Simulation summary

| Compound | Space group | Case | Method | Result |
|---|---|---|---|---|
| Ba3Lu2O6 | I4/mmm | on the lattice of Ba3In2O6 | HSE06 | computed smallest valence-to-conduction band gap at the same k-point 3.861 eV |
| Sn6SiO8 | #216 | - | DD-r2SCANH | computed smallest valence-to-conduction band gap at the same k-point 3.079 eV; median of the optical transition energies 6.482 eV |
| AgNaF2 | #194 | - | r2SCAN | computed smallest valence-to-conduction band gap at the same k-point 2.346 eV |
| InSc2Y2N5 | #71 | - | CAM-B3LYP | computed smallest valence-to-conduction band gap at the same k-point 5.117 eV |
| SOCl2 | #11 | - | DD-RSH-CAM | computed smallest valence-to-conduction band gap at the same k-point 6.862 eV |
| Cd3GeI8 | R-3m | +1% biaxial strain in the (0001) plane | HSE06 | computed smallest valence-to-conduction band gap at the same k-point 3.147 eV |
| zinc-blende BeS | F-43m | +3% biaxial strain in the (001) plane, other dimensions held | HSE06 | computed smallest valence-to-conduction band gap at the same k-point 6.376 eV |
| LiCsS | #166 | - | HSE06 | computed smallest valence-to-conduction band gap at the same k-point 1.880 eV |
| HgZnSeS | Cc | -1.2% uniaxial strain along [010] | DSH | computed smallest valence-to-conduction band gap at the same k-point 1.561 eV |
| WCd2MgO6 | #146 | [0001]–[11-20] shear strain: +3% | DD-r2SCANH+SOC | computed smallest valence-to-conduction band gap at the same k-point 4.763 eV |
| MgLa2TiO6 | C2/m | +1.2% uniaxial strain along [001] | vdW-DF-cx | computed smallest valence-to-conduction band gap at the same k-point 3.351 eV |
| CdSbS2Br | #12 | - | HSE06 | computed smallest valence-to-conduction band gap at the same k-point 2.325 eV |